DFT results

Formula	System	Functional	Remark	Result
w-AlN	Y–Si defect pair (Y$_\text{Al}$–Si$_\text{Al}$), charge +1, atom: N with 1 Si at 1.73 Å, 2 Al at 1.90 to 1.92 Å and 1 Y at 2.20 Å, 1.7 Å from the defect	PBEsol ΔSCF on r²SCAN geometries	such values missed their lab check	N 1s core-level shift relative to the perfect crystal 0.64 eV
bare α-Al$_2$O$_3$ (0001) substrate	N atom (bonded to 2 C and Zr, and to Al of the surface; one of 2 alike) of intact adsorbed ZrCp(NMe2)3, θ = 0.73 nm⁻²	HSE06 ΔSCF on r²SCAN+rVV10 geometries	not checked against measurements; partly dissociated, with a bond stretched by over 18%; at best metastable, as a reacted form is lower	N 1s core-level shift (CLS) vs. gas-phase CpZr(NMe2)3 N bonded to 2 C and Zr, mean of 3 alike atoms 0.54 eV
hydroxylated m-HfO$_2$($\bar{1}$11) with 2.3 terminal OH, 2.3 bridging OH and 2.3 H$_2$O per nm²	N atom (in C6H18N3Sn; bonded to 2 C and Sn) of the adsorbed product of the step O-H* + Sn(NMe2)4 → O-Sn(NMe2)3* + HNMe2, θ = 0.76 nm⁻²	r²SCAN ΔSCF on r²SCAN+rVV10 geometries	not checked against measurements; the product may have lower forms	N 1s core-electron binding energy shift (ΔCEBE) relative to N attached to 2 C and one Sn in gaseous Sn(N(CH3)2)4 -1.01 eV; initial-state shift ΔE$_{init}$(N 1s) relative to N bonded to 2 C and Sn in a free Sn(NMe2)4 molecule -0.25 eV; core-hole screening contribution to the nitrogen 1s shift relative to N bonded to 2 C and Sn in gaseous Sn(NMe2)4 -0.76 eV
bare α-quartz SiO$_2$(0001), closed by siloxane bridges	N atom (in C3H8N; bonded to 2 C, and to 2 Si of the surface) of the adsorbed product of the step Hf(NEtMe)4 → Hf(NEtMe)3* + NEtMe*, θ = 0.70 nm⁻²	r²SCAN ΔSCF on r²SCAN+rVV10 geometries	not checked against measurements; the product may have lower forms	N 1s binding energy shift vs. N bound to 2 C and Hf in gaseous TEMAH 3.48 eV; initial-state term ΔE$_{init}$ of the N 1s binding-energy shift from N with 2 C and one Hf as nearest neighbours in Hf(NEtMe)4 vapour 4.04 eV; ΔBE_final-state(N 1s) relative to N bonded to 2 C and Hf in TEMAHf(g) -0.56 eV
silicon (100) surface (2×1) whose dimers each carry one hydrogen atom and one OH group, with all the groups on the same side of the row	N atom (in a molecule with no bond to the surface; bonded to 2 H and C; accepting an H bond from O, donating an H bond to O) of intact adsorbed BuNH2, θ = 0.85 nm⁻²	r²SCAN ΔSCF on r²SCAN+rVV10 geometries	not checked against measurements; the surface is metastable, as it has a lower form	core-level N 1s binding-energy shift (relative to N bonded to 2 H and C in gaseous BuNH2) -1.11 eV; initial-state part of the N 1s shift (relative to N bonded to 2 H and C in gaseous BuNH2) 0.78 eV; final-state (screening) part of the N 1s shift (relative to N bonded to 2 H and C in gaseous BuNH2) -1.89 eV
wurtzite GaN	K on the Ga site, charge -2, atom: N with 3 Ga at 1.85 to 1.86 Å and 1 K at 2.41 Å, 2.4 Å from the defect	HSE06 ΔSCF on r²SCAN geometries	such values missed their lab check	N 1s core-level shift relative to the perfect crystal -2.13 eV
(111)-oriented TiN with one NH on every N site of the next growth layer	N atom (in NH3, which has no bond to the surface; bonded to 3 H; accepting an H bond from N, donating an H bond to N) of reacted NH2 (turned into NH3 (with H from the slab, with no bond to the surface)), θ = 1.08 nm⁻²	r²SCAN ΔSCF on r²SCAN+rVV10 geometries	not checked against measurements; an idealized termination; other products may be lower; a charge-transfer final state, so the main line may lie higher	N 1s BE shift from N with 3 bonded H neighbors in NH$_3$ vapor (WF of the adsorbate-free surface added) -3.21 eV; final-state (FS) term of the N 1s CLS (ref. N bound to 3 H in NH$_3$ gas, adsorbate-free surface WF added) -2.40 eV
β-Si$_3$N$_4$ (0001) with surface densities of 6.0 nm⁻² for NH$_2$ and 6.0 nm⁻² for NH	N atom (in H5N2Si; bonded to H, N and Si; accepting an H bond from N) of the adsorbed product of the step N-SiH2Cl* + N2H4 → N-SiH2(NHNH2)* + HCl (earlier: SiH2Cl2 binds at N-H and loses Cl as HCl), θ = 0.67 nm⁻²	PBEsol ΔSCF on r²SCAN+rVV10 geometries	not checked against measurements; the product may have lower forms	BE(N 1s) − BE(N 1s, N bonded to 2 H and N in N$_2$H$_4$ gas) -2.44 eV
bare InP(110)	N atom (bonded to 2 C and Hf; one of 2 alike) of intact adsorbed HfCp(NMe2)3, coverage 0.68 per nm²	PBEsol ΔSCF on r²SCAN+rVV10 geometries	not checked against measurements	nitrogen 1s core-electron binding-energy shift relative to N bonded to 2 C and Hf in gaseous HfCp(NMe2)3, averaged over 3 such atoms 0.41 eV
Si$_3$N$_4$ on (001)-oriented Si	N atom (bonded to 1 H at 1.03 Å and 3 Si at 1.79 to 2.00 Å; bonded to the added H; 0.2 Å into the amorphous Si3N4 from the interface) at interstitial H (charge +1; 0.4 Å into the Si from the interface) in a stack	HSE06 ΔSCF	atoms' shifts narrowly missed their lab check; one small model of the interface	core-level shift (CLS) of N 1s from its mean binding energy inside the pristine (defect-free) amorphous Si$_3$N$_4$ 1.90 eV
adsorbate-free Al(111)	N atom (bonded to O, and to 3 Al of the surface) of intact adsorbed NO, θ = 0.91 nm⁻²	PBEsol ΔSCF on r²SCAN+rVV10 geometries	not checked against measurements; at best metastable, as a reacted form is lower	N 1s BE shift from N with 3 bonded H neighbors in NH$_3$ vapor (WF of the adsorbate-free surface added) -3.63 eV
bare Pt(111)	N atom (in H3N2; bonded to H and N, and to 2 Pt of the surface) of the adsorbed product of the step N2H4 → NHNH2* + H* (N2H4 dissociates at a bond to H), coverage 0.94 per nm²	RPBE ΔSCF on r²SCAN+rVV10 geometries	not checked against measurements; the program warned about the relaxation's electronic state; the product may have lower forms	N 1s binding energy shift with respect to N bound to 2 H and another N in gaseous N$_2$H$_4$ (adsorbate-free surface's work function added) -0.84 eV
Al$_2$O$_3$ layer on the (0001) surface of GaN	N atom (bonded to 1 N at 1.52 Å and 3 Ga at 2.02 to 2.10 Å; 1.6 Å from the defect's centre; 6.4 Å into the GaN from the interface at the N face (000-1) of GaN) at a Ga vacancy (charge +3; 6.1 Å into the GaN from the interface at the Ga face (0001) of GaN) in a stack	PBEsol ΔSCF on HSE06 geometries	atoms' shifts narrowly missed their lab check; one small model of the interface; the glass has partly ordered; atoms move off their sites	N 1s binding energy shift referenced to the average in the interior of defect-free GaN 2.01 eV; ΔE$_{init}$(N 1s) relative to the mean binding energy inside defect-free GaN 2.21 eV; total N 1s BE shift minus its initial-state part (ref. mean line inside defect-free GaN) -0.20 eV
orthorhombic Hf0.5Zr0.5O2 between TiN(111) electrodes with 5.6 more O per nm²	N atom (bonded to 3 Ti at 1.93 to 2.00 Å and 1 Hf at 2.08 Å; 2.3 Å from the defect's centre; 0.7 Å outside the electrode's outer plane that the polarization points towards) at interstitial F (1.6 Å into the electrode from the electrode's outer plane that the polarization points towards) in a stack	LAK ΔSCF on r²SCAN geometries	atoms' shifts narrowly missed their lab check; one small model of the interface; the oxide has a head-to-head domain wall; includes a wider rearrangement of the stack; atoms move off their sites; the defect has rebonded away from its first site	N 1s chemical shift relative to the same atom in the absence of the defect -1.67 eV
slab of Al$_{0.25}$Ga$_{0.75}$N with SiO$_2$-covered polar faces	N atom (bonded to 1 Si at 1.74 Å, 1 Al at 2.00 Å and 2 Ga at 2.02 to 2.05 Å; bonded to the added Si; 1.3 Å into the Al0.25Ga0.75N from the interface at the metal face (0001) of Al0.25Ga0.75N) at a Ga dangling bond (backed by three N) with Si in place of the Ga (charge +2; 1.6 Å into the Al0.25Ga0.75N from the interface at the metal face (0001) of Al0.25Ga0.75N) in a stack	HSE06 ΔSCF	atoms' shifts narrowly missed their lab check; one small model of the interface	N 1s chemical shift relative to the same atom in the absence of the defect 1.65 eV
sinoite (N$_2$OSi$_2$)	N vacancy, charge +3, atom: N with 4 Si at 1.79 to 2.04 Å, 4.5 Å from the defect	PBEsol ΔSCF on r²SCAN geometries	such values missed their lab check; metastable, as the same atoms form a lower defect; a lower, rearranged state exists	N 1s core-level shift relative to the perfect crystal 2.58 eV
adsorbate-free Mo(110)	N atom (bonded to C and Mo, and to Mo of the surface; one of 2 alike) of intact adsorbed Mo(NtBu)2(NMe2)2, θ = 0.65 nm⁻²	r²SCAN ΔSCF on r²SCAN+rVV10 geometries	not checked against measurements; at best metastable, as a reacted form is lower	core-level N 1s binding-energy shift (relative to N bonded to C and Mo in gaseous Mo(NtBu)2(NMe2)2, after adding the adsorbate-free surface's work function) -0.67 eV; initial-state part of the N 1s shift (relative to N bonded to C and Mo in gaseous Mo(NtBu)2(NMe2)2, after adding the adsorbate-free surface's work function) 1.66 eV; final-state (screening) part of the N 1s shift (relative to N bonded to C and Mo in gaseous Mo(NtBu)2(NMe2)2, after adding the adsorbate-free surface's work function) -2.33 eV
hydroxylated anatase TiO$_2$(001) surface (4.7 terminal OH/nm²)	N atom (bonded to 2 C and Si) of intact adsorbed SiMe2(NMe2)2, θ = 0.78 nm⁻²	HSE06 ΔSCF on r²SCAN+rVV10 geometries	not checked against measurements; the real surface's full reconstruction is left out; at best metastable, as a reacted form is lower	nitrogen 1s core-level shift (CLS) vs. the N atom with 2 C and one Si as nearest neighbours in the free SiMe2(NMe2)2 molecule 0.26 eV
Si3N4 on the polar faces of GaN	N atom (bonded to 3 Si at 1.70 to 1.85 Å; 1.9 Å from the defect's centre; 3.6 Å into the amorphous Si3N4 from the interface at the N face (000-1) of GaN) at a Si dangling bond (backed by three N) (charge -1; 5.2 Å into the amorphous Si3N4 from the interface at the N face (000-1) of GaN) in a stack	PBEsol ΔSCF on HSE06 geometries	atoms' shifts narrowly missed their lab check; one small model of the interface; includes this model's interface dipole	N 1s binding energy shift referenced to the average in the interior of defect-free GaN -1.27 eV; ΔE$_{init}$(N 1s) relative to the mean binding energy inside defect-free GaN -1.88 eV; total N 1s BE shift minus its initial-state part (ref. mean line inside defect-free GaN) 0.61 eV
slab of Al$_{0.25}$Ga$_{0.75}$N with Si$_3$N$_4$-covered polar faces	N atom (bonded to 3 Si at 1.71 to 1.77 Å; 5.1 Å from the defect's centre; 3.9 Å into the amorphous Si3N4 from the interface at the metal face (0001) of Al0.25Ga0.75N) at an N vacancy (charge +1; 1.2 Å into the amorphous Si3N4 from the interface at the metal face (0001) of Al0.25Ga0.75N) in a stack	HSE06 ΔSCF	atoms' shifts narrowly missed their lab check; one small model of the interface; includes this model's interface dipole	N 1s binding energy shift referenced to the average in the interior of defect-free Al$_{0.25}$Ga$_{0.75}$N 0.42 eV
θ-TaN(0001), with a full layer of NH in the places of the next N	N atom (in Cl3H2NTa; bonded to 2 H and Ta; accepting an H bond from N) of the adsorbed product of the step N-TaCl4* + NH2 → N-TaCl3(NH2)* + Cl (earlier: TaCl5 binds at N-H and loses Cl as HCl), coverage 1.12 per nm²	RPBE ΔSCF on r²SCAN+rVV10 geometries	not checked against measurements; an idealized termination; the slab is probably too thin, so it may be 0.4 eV off; the product may have lower forms	N 1s BE shift from N with 3 bonded H neighbors in NH$_3$ vapor (WF of the adsorbate-free surface added) -4.84 eV
ZrO$_2$($\bar{1}$11) (monoclinic, hydroxylated, bridging OH at 4.5 nm⁻²)	N atom (bonded to 2 C and Sn; one of 2 alike) of intact adsorbed Sn(NMe2)4, θ = 0.75 nm⁻²	HSE06 ΔSCF on r²SCAN+rVV10 geometries	not checked against measurements; a bond of the surface opens	N 1s core-electron binding energy shift (ΔCEBE) relative to N attached to 2 C and one Sn in gaseous Sn(N(CH3)2)4 -1.32 eV
m-HfO$_2$(010) with TiN(001) top and bottom electrodes	N atom (bonded to 1 N at 1.40 Å and 4 Ti at 1.99 to 2.13 Å; 2.5 Å from the defect's centre; 0.3 Å into the electrode from the electrode's outer plane) at interstitial O (2.3 Å into the electrode from the electrode's outer plane) in a stack	LAK ΔSCF on r²SCAN geometries	atoms' shifts narrowly missed their lab check; one small model of the interface; the stack has a lower, rebuilt form; includes a wider rearrangement of the stack; atoms move off their sites	N 1s chemical shift relative to the same atom in the absence of the defect 0.95 eV
Al$_2$SiO$_5$ layer on the (0001) surface of GaN	N atom (bonded to 3 Ga at 1.94 to 1.95 Å and 1 Ge at 2.02 Å; bonded to the added Ge; 1.6 Å into the GaN from the interface at the Ga face (0001) of GaN) at a Ga dangling bond (backed by three N) with Ge in place of the Ga (charge 0; 0.6 Å into the GaN from the interface at the Ga face (0001) of GaN) in a stack	r²SCAN ΔSCF on HSE06 geometries	atoms' shifts narrowly missed their lab check; one small model of the interface	N 1s binding energy shift referenced to the average in the interior of defect-free GaN -0.09 eV
adsorbate-free Cu(111)	N atom (in C6H14N; bonded to 2 C, and to 2 Cu of the surface) of the adsorbed product of the step SiH3(NiPr2) → SiH3* + NiPr2*, θ = 1.14 nm⁻²	PBEsol ΔSCF on r²SCAN+rVV10 geometries	not checked against measurements; the product may have lower forms	vacuum-referenced N 1s BE shift (adsorbate-free substrate's work function added) from the gas-phase SiH$_3$(NiPr$_2$) value for N with bonds to 2 C and Si -1.35 eV
Al$_{0.25}$Ga$_{0.75}$N coherently grown on (0001)-oriented GaN	N atom (bonded to 1 Al at 1.92 Å and 3 Ga at 1.94 to 1.97 Å; 3.2 Å from the defect's centre; 1.0 Å into the Al0.25Ga0.75N from the interface at the Ga face (0001) of GaN) at an N vacancy (charge +1; 1.6 Å into the GaN from the interface at the Ga face (0001) of GaN) in a stack	HSE06 ΔSCF	atoms' shifts narrowly missed their lab check; one small model of the interface; the alloy is an ordered stand-in; includes this model's interface dipole	N 1s binding energy shift referenced to the average in the interior of defect-free GaN 0.40 eV
adsorbate-free Ru(0001)	N atom (in C2H6N; bonded to 2 C, and to 2 Ru of the surface) of the adsorbed product of the step SiMe3(NMe2) → SiMe3* + NMe2*, θ = 0.99 nm⁻²	RPBE ΔSCF on r²SCAN+rVV10 geometries	not checked against measurements; the product may have lower forms	core-level N 1s binding-energy shift (relative to N bonded to 2 C and Si in gaseous SiMe3(NMe2), after adding the adsorbate-free surface's work function) -0.32 eV
bare Cu$_2$O(111) surface	N atom (bonded to O of the surface) of reacted NF3 (split into NO (with O from the slab, with no bond to the surface) and 3 × F (on Cu)), θ = 0.81 nm⁻²	r²SCAN ΔSCF on r²SCAN+rVV10 geometries	not checked against measurements; another termination may be more stable; the surface is metastable, as it has a lower form; includes a rearrangement of the slab; other products may be lower; less sure, as electrons probably drifted into a level that the hole pulls down; functionals disagree widely	ΔBE(N 1s) vs. gas-phase NF$_3$ (reference N bonded to 3 F) -7.43 eV; screening term in ΔE$_B$(N 1s) relative to N bound to 3 F in NF$_3$(g) -6.36 eV
Ir(111), with a quarter layer of O in fcc hollows (2×2)	N atom (bonded to 3 C and Al) of intact adsorbed AlH3(NMe3), coverage 0.98 per nm²	RPBE ΔSCF on r²SCAN+rVV10 geometries	not checked against measurements; at best metastable, as a reacted form is lower	core-level N 1s binding-energy shift (relative to N bonded to 3 C and Al in gaseous AlH3(NMe3), after adding the adsorbate-free surface's work function) -1.60 eV
slab of GaN with SiO$_2$-covered polar faces	N atom (bonded to 1 Ge at 1.79 Å and 3 Ga at 1.97 to 2.01 Å; bonded to the added Ge; 1.6 Å into the GaN from the interface at the Ga face (0001) of GaN) at a Ga dangling bond (backed by three N) with Ge in place of the Ga (charge +2; 1.2 Å into the GaN from the interface at the Ga face (0001) of GaN) in a stack	HSE06 ΔSCF	atoms' shifts narrowly missed their lab check; one small model of the interface	N 1s binding energy shift referenced to the average in the interior of defect-free GaN 1.63 eV